Calculated properties

1. ZrMo2Se4Te2, point defect Vac_Mo^0 (next to 5 Se and 1 Te) in a sheet, 27-atom supercell: DFT (PBEsol) thickness between the outermost atoms 3.729 Å, average outward displacement of the defect's nearest neighbors -0.089 Å, maximum displacement of a host atom from its unrelaxed position 0.335 Å
2. HoSI in Pmmn, sheet, 1 layer: rVV10 thickness between the outermost atoms 6.709 Å, lattice parameter a 4.228 Å
3. SnZnSeTe, point defect Vac_Se^0 in a sheet, 36-atom supercell: DFT (r2SCAN) thickness between the outermost atoms 5.386 Å, average outward displacement of the defect's nearest neighbors 0.953 Å, maximum displacement of a host atom from its unrelaxed position 0.997 Å
4. Nb3ReSe8, neutral Se vacancy (site 2 of 4) in a sheet, 36-atom cell: DFT (PBEsol) thickness between the outermost atoms 3.582 Å, average outward displacement of the defect's nearest neighbors -0.059 Å, maximum displacement of a host atom from its unrelaxed position 0.166 Å